Computed values

| Formula | Space group | System | Functional | Remark | Result |
|---|---|---|---|---|---|
| Ca₆LaTe₈ | I4/mmm | neutral interstitial H (Hᵢ), 30-atom cell | r2SCAN meta-GGA | - | N(E) within ~0.4 eV of E_F 0.314 states/eV per atom |
| NbW₃SSe₇ | Pm | - | rVV10 | - | N(E) within ~0.4 eV of E_F 0.375 states/eV per atom |
| WInO₄ | P2₁/c | S replacing O (S_O) (2-fold site), 1 in 16 | vdW-DF | - | N(E) within ~0.4 eV of E_F 0.342 states/eV per atom |
| LaRhAl₅ | P4/mmm | neutral interstitial H (Hᵢ), 28-atom cell | r2SCAN meta-GGA | - | N(E) within ~0.4 eV of E_F 0.284 states/eV per atom |
| Ni7B3 | P63mc | neutral Ni vacancy (site 1 of 3), 40-atom cell | r2SCAN meta-GGA | - | N(E) within ~0.4 eV of E_F 0.570 states/eV per atom |
| Y₂Zn₂In | P4/mbm | La replacing Y (La_Y), 1 in 12 | HSE03 | - | N(E) within ~0.4 eV of E_F 0.631 states/eV per atom |
| Mg₃Rh₂PdIn₃ | P6̄2m | neutral antisite Mg on the In sublattice (Mg_In), 27-atom cell | SCAN+rVV10 | - | N(E) within ~0.4 eV of E_F 0.423 states/eV per atom |
| Pt₂AuCu₅ | I4/mmm | neutral missing Pt atom (V_Pt), 32-atom cell | r2SCAN meta-GGA | - | N(E) within ~0.4 eV of E_F 0.363 states/eV per atom |
| theta-TaN | - | As replacing Ta (As_Ta), 1 in 18 | optB88-vdW | - | N(E) within ~0.4 eV of E_F 0.106 states/eV per atom |
| Hf₂ZrFe₉ | R3̄m | neutral missing Fe atom (V_Fe) (site 2 of 3), 36-atom cell | GGA-PBEsol | - | N(E) within ~0.4 eV of E_F 1.093 states/eV per atom; spin polarization near the Fermi level -6.93 %; total magnetic moment per cell 35.69 μB; highest spin moment of any atom 1.829 μB |
| Hf₂Zr₂N₃ | P1̄ | - | r2SCAN+D3(BJ)-ATM | - | N(E) within ~0.4 eV of E_F 0.358 states/eV per atom |
| LaTa₆Sn₆ | P6/mmm | - | rev-vdW-DF2 | - | N(E) within ~0.4 eV of E_F 0.377 states/eV per atom |
| Zr₆MnPb₂ | P6̄2m | - | HISS | - | N(E) within ~0.4 eV of E_F 0.697 states/eV per atom |
| Sm₂CrMoO₈ | I4̄m2 | - | PBEsol+SOC | - | N(E) within ~0.4 eV of E_F 1.246 states/eV per atom; highest spin moment of any atom 5.241 μB; magnitude of the largest atomic orbital magnetic moment 2.216 μB |
| CaLa₂InO | P2/m | Al replacing In (Al_In), 1 in 6 | r2SCAN meta-GGA | - | N(E) within ~0.4 eV of E_F 0.545 states/eV per atom |
| TiHf2PtSe8 | P2/m | - | rev-vdW-DF2 | - | N(E) within ~0.4 eV of E_F 0.267 states/eV per atom |
| β-GaTe | - | P replacing Ga (P_Ga), 6.25% P | rVV10 | - | N(E) within ~0.4 eV of E_F 0.046 states/eV per atom |
| Ba3CaNi | R-3m | Fe substituting for Ni, 1 in 7 | HSE06 hybrid DFT | - | N(E) within ~0.4 eV of E_F 0.671 states/eV per atom; spin polarization near the Fermi level -0.64 %; total magnetic moment per cell 1.808 μB; highest spin moment of any atom 2.840 μB |
| 1T'-TaTe2 | C2/m | P substituting for Te (site 2 of 3), 1 in 18 | optB88-vdW | doubtful: the cells may differ in a second way, such as a distortion that only some of them made, so their differences needn't come from the stated change | N(E) within ~0.4 eV of E_F 0.397 states/eV per atom |
| Mo₇Ag | P4/mmm | neutral missing Mo atom (V_Mo) (site 1 of 3), 32-atom cell | HSE06 hybrid DFT | - | N(E) within ~0.4 eV of E_F 0.635 states/eV per atom |
| Sc4CuTe | P21/m | I substituting for Te, 1 in 4 | HSE06 hybrid DFT | - | N(E) within ~0.4 eV of E_F 0.656 states/eV per atom |
| Ta₄Nb₂Si₂C₇P | P3m1 | far pair | r2SCAN meta-GGA | - | N(E) within ~0.4 eV of E_F 0.404 states/eV per atom |
| YScPt₄Al₂ | P6̄m2 | Ge replacing Al (Ge_Al), 1 in 8 | GGA-PBEsol | - | N(E) within ~0.4 eV of E_F 0.492 states/eV per atom |
| LaNiCu₁₁ | P1̄ | neutral antisite Ni on the Cu sublattice (Ni_Cu) (next to 8 Cu and 2 Ni), 26-atom cell | r2SCAN meta-GGA | - | N(E) within ~0.4 eV of E_F 0.413 states/eV per atom |